Simulation summary

According to r²SCAN, the neutral point defect V_{Cu} in Nb₂CuSn (No. 123) (cell size N_atoms = 32) has an average nearest-neighbor outward relaxation at the defect site of -0.010 Å and a maximum host-atom displacement Δr_max of 0.047 Å.